First-principles data

r2SCAN run on InP (space group F-43m), in biaxial tension in (110), equal strains in the plane, free along its normal finished: separation of the indium–phosphorus neighbours most extended by the load when biaxially strained by 10% = 2.771 Å, separation of the indium–phosphorus neighbours most extended by the load when biaxially strained by 12% = 2.826 Å, separation of the indium–phosphorus neighbours most extended by the load when biaxially strained by 14% = 2.885 Å, separation of the indium–phosphorus neighbours most extended by the load when biaxially strained by 16% = 2.948 Å, separation of the indium–phosphorus neighbours most extended by the load when biaxially strained by 18% = 3.016 Å, separation of the indium–phosphorus neighbours most extended by the load when biaxially strained by 20% = 3.088 Å